When tetragonal tin(II) oxide [#87] (biaxial ε∥ = -1.2%, (100) plane) is calculated with HSE, the theoretical band gap Eg is 1.40 eV. Experimentally, unstrained SnO (P4/nmm) has a band gap of 0.7 eV.
We ran r²SCAN on orthorhombic Mo2IrCo2Pt3 [#25] and found that its theoretical band gap Eg is 0.00 eV.
We ran HSE on trigonal Ru7Rh2Ni [#156] (-4.5% biaxial strain in (0001), no Poisson relaxation) and found that its theoretical band gap Eg is 0.00 eV.
We ran HISS on monoclinic YMn3Ga9 [#12] (cell parameters taken from YMn3Al9) and found that its theoretical band gap Eg is 0.00 eV.
We ran PBE0 on orthorhombic ordered YSc0.5Al0.5N2 [#65] and found that its theoretical band gap Eg is 2.12 eV.
We ran GW (G₀W₀@HSE06) on CdZn4SSe4 [I-4m2] and found that its theoretical band gap Eg is 2.62 eV.
When tetragonal Zr4Pd5In [#123] ([110] axis strained uniaxially by +2%) is calculated with GGA-PBEsol, the theoretical band gap Eg is 0.00 eV.
When monoclinic zirconium trisulphide [#11] (applied [001]–[010] shear of +4.5%) is calculated with HSE06+D3, the theoretical band gap Eg is 1.97 eV. When unstrained ZrS3 (monoclinic, P21/m) is measured, the optical gap is 2.17 eV (single crystal, optical transmission).
We ran HSE06+D3 on C3H3BrN2O3 [P21/m] (at 6 GPa) and found that its theoretical band gap Eg is 3.80 eV.
When In4Al2N5As [P3m1] is calculated with OFR2, the theoretical band gap Eg is 0.00 eV.
When monoclinic Al2Ga4SbPAs4 [#8] is calculated with HSE, the theoretical band gap Eg is 1.38 eV.
We ran BLYP on trigonal CuAu2In2 [#164] and found that its theoretical band gap Eg is 0.00 eV.
We ran GW (G₀W₀@PBE) on zinc-blende aluminium arsenide (-3% biaxial strain in (001), no Poisson relaxation) and found that its theoretical band gap Eg is 1.87 eV. As measured, unstrained AlAs (zincblende, F-43m) has a band gap of 2.13 eV (300 K, indirect).
When orthorhombic RuGe2 [#64] is calculated with HISS, the theoretical band gap Eg is 0.00 eV.
We ran DSH on orthorhombic C6H3I3 [#19] (pressurized to 1.5 GPa) and found that its theoretical band gap Eg is 4.74 eV.
When monoclinic ZnAuAg3 [#8] is calculated with GGA-PBEsol, the theoretical band gap Eg is 0.00 eV.